Simulation summary

Crystal & Space group & Case & Theory & Remark & Result \\
\hline
AlAu & P2$_1$/m & Au on the Al site (AuAl), monoclinic cell with β = 92°, site of point symmetry m and multiplicity 2, lowest such form identified & PBEsol + dilute-defect thermodynamics with r²SCAN vibrations & not checked against measurements & log10 of the equilibrium concentration per lattice site at 400 °C (stoichiometric crystal) -7.1; log10 of the equilibrium concentration per lattice site at 400 °C (0.2 at.% excess Al) -11.3; log10 of the equilibrium concentration per lattice site at 400 °C (0.2 at.% excess Au) -2.9 \\
TiSi$_2$ & Fddd & Si on the Ti site (SiTi), a shortest, b intermediate, c longest & PBEsol + dilute-defect thermodynamics with r²SCAN vibrations & not checked against measurements & log10 of the equilibrium concentration per lattice site at 400 °C (stoichiometric crystal) -18.2; log10 of the equilibrium concentration per lattice site at 400 °C (0.2 at.% excess Si) -2.7; log10 of the equilibrium concentration per lattice site at 400 °C (0.2 at.% excess Ti) -32.8 \\
Os2Al3 & I4/mmm & interstitial Al, Al-Al dumbbell on Al's site, oriented about ⟨010⟩ & RPBE + dilute-defect thermodynamics with r²SCAN vibrations & not checked against measurements; uses lower magnetic states in which it wasn't relaxed & log10 of the equilibrium concentration per lattice site at 400 °C (stoichiometric crystal) -34.3; log10 of the equilibrium concentration per lattice site at 400 °C (0.2 at.% excess Al) -31.2; log10 of the equilibrium concentration per lattice site at 400 °C (0.2 at.% excess Os) -37.4 \\
Mo$_5$Si$_3$ & I4/mcm & Si monovacancy (VSi), Wyckoff multiplicity 4, site symmetry 422 & PBEsol + dilute-defect thermodynamics with r²SCAN vibrations & the same calculation in r2SCAN missed its lab check on diffusion in compounds & log10 of the equilibrium concentration per lattice site at 400 °C (stoichiometric crystal) -12.1; log10 of the equilibrium concentration per lattice site at 400 °C (0.2 at.% excess Mo) -8.2; log10 of the equilibrium concentration per lattice site at 400 °C (0.2 at.% excess Si) -16.1 \\
Ru & P63/mmc & interstitial Ru, Ru-Ru dumbbell on Ru's site, lowest such form found & r²SCAN + dilute-defect thermodynamics with r²SCAN vibrations & not checked against measurements & log10 of the equilibrium concentration per lattice site at 400 °C -54.7 \\
AlPt & P2$_1$3 & Al_Pt–Pt_i defect pair, lowest-energy structure identified & PBEsol + dilute-defect thermodynamics with r²SCAN vibrations & not checked against measurements & log10 of the equilibrium concentration per lattice site at 400 °C (stoichiometric crystal) -31.1; log10 of the equilibrium concentration per lattice site at 400 °C (0.2 at.% excess Al) -24.9; log10 of the equilibrium concentration per lattice site at 400 °C (0.2 at.% excess Pt) -35.4 \\
Al & Fm$\bar{3}$m & Al self-interstitial (Al$_{\mathrm{i}}$), two Al atoms sharing one Al site, pair axis roughly ∥ ⟨100⟩ & PBEsol + dilute-defect thermodynamics with r²SCAN vibrations & not checked against measurements & log10 of the equilibrium concentration per lattice site at 400 °C -16.3 \\
HfAl & Cmcm & Al vacancy & r²SCAN + dilute-defect thermodynamics with r²SCAN vibrations & this method missed its lab check on diffusion in compounds & log10 of the equilibrium concentration per lattice site at 400 °C (stoichiometric crystal) -16.1; log10 of the equilibrium concentration per lattice site at 400 °C (0.2 at.% excess Al) -19.6; log10 of the equilibrium concentration per lattice site at 400 °C (0.2 at.% excess Hf) -12.7 \\